DFT results

Pb2CdSeTe2 (P-3m1), Sb substituting for Te, 1 in 8 / SevenNet-0 (machine-learned potential) / ΔE_sub: 0.81 eV
TiV₅, (110) surface slab, ~14 Å thick ({211} of the parent cubic lattice), outermost V replaced by Nb / BEEF-vdW / density of states within about 0.2 eV of the Fermi energy: 1.470 states/eV per atom
SrCo₄RhP₂ (Immm, orthorhombic) / PET-OMat-S (machine-learned potential) / average volume per atom: 14.1 Å³ per atom
MgZn₄S₄Te(112̄0) slab (R3m, rhombohedral), 3.9 Å thick / HSE06 / conduction band minimum below the vacuum level: 2.74 eV
Ga4NP2Sb (Pmm2) / r2SCAN / density of states within about 0.4 eV of the Fermi energy: 0.116 states/eV per atom
Pd4Au3In2 (C2/m) / r2SCAN / density of states within about 0.2 eV of the Fermi energy: 0.296 states/eV per atom
BaFeO3 (Pm-3m), Co substituting for Fe, 25% Co / PBEsol / density of states within about 0.4 eV of the Fermi energy: 0.321 states/eV per atom / spin polarisation of the electronic states near the Fermi level: -32.27 % / net spin magnetisation per cell: 12.74 μB / maximum atom-resolved spin moment: 2.628 μB
Ca₃Mg₄Y₂, (0001) surface slab, film thickness ~10 Å, plane indexed on the ordered lattice, Sr replacing the outermost Ca atoms / HSE06 / calculated VBM–CBM gap: 0.00 eV
AgAuS₂ (P2₁/c, monoclinic), neutral missing Au atom, supercell size: 32 atoms, reference: pure elements / PBEsol / formation energy E_f: 1.82 eV
K₂CdSnS₄(001) slab (I4̄2m, tetragonal), 13.4 Å thick / TASK / conduction band minimum below the vacuum level: 4.79 eV
InGa3Al4As8 (Pm), neutral As-on-Ga antisite (site 1 of 3), 32-atom cell / LDA / calculated electronic gap between occupied and empty levels: 0.000 eV
ZrTiPd₂Si₄ (Pm, monoclinic), substitutional Ge impurity at the Si site (site 4 of 4), 6.25% Ge doping / r2SCAN+rVV10 / density of states within about 0.4 eV of the Fermi energy: 0.415 states/eV per atom
TaVW₄Mo₂ (P4̄m2, tetragonal), substitutional Zr impurity at the Ta site, on 1 of 4 sublattice sites / LDA (remark: doubtful: it includes the strain energy of another functional's geometry) / ΔE_sub: 0.57 eV
BaSrCu₂O₃ (P1̄, triclinic) / PBEsol / heat of formation: -1.73 eV per atom
SrCa3Cu4 (P3m1) / r2SCAN / density of states within about 0.4 eV of the Fermi energy: 0.579 states/eV per atom
InGa3P4 (Amm2), Cd substituting for In, 1 in 4 / HSE06 / calculated largest eigenvalue gap in the neighborhood of the Fermi level: 1.657 eV / calculated electronic gap between occupied and empty levels: 0.000 eV
PdAgF₄ (C2/c, monoclinic) / HSE06 / density of states within about 0.4 eV of the Fermi energy: 0.261 states/eV per atom
Nb3VB4 (Pc) / PET-OMat-S (machine-learned potential) / B0: 261 GPa
NaBi₂ (Fd3̄m, cubic), substitutional Pb impurity at the Bi site, on 1 of 16 sublattice sites / r2SCAN (remark: doubtful) / ΔE_sub: 0.24 eV
Ca6NiAs2 (P-62m) / PBEsol / density of states within about 0.4 eV of the Fermi energy: 0.542 states/eV per atom
CaTi₂N₃ (Immm, orthorhombic) / r2SCAN / a: 3.333 Å / unit-cell edge length b: 4.159 Å / lattice parameter c: 10.31 Å / mass density: 4.132 g/cm^3 / mean nearest-neighbour distance: 2.084 Å / shortest nearest-neighbor distance: 1.936 Å
Ta5As2P3 (P-6m2), Al substituting for As, 1 in 6 / rev-vdW-DF2 (remark: doubtful: it includes the strain energy of another functional's geometry) / ΔE_sub: 2.44 eV
AgH₃NBr(010) slab (P2₁/m, monoclinic), 8.9 Å thick / vdW-DF2 / conduction band minimum below the vacuum level: 3.35 eV
Be₂Cu₄SiGeSe₈ (Imm2, orthorhombic) / PET-OMAD-S (machine-learned potential) / vt (polycrystal): 2.328 km s⁻¹ / Debye temperature (elastic): 287.2 K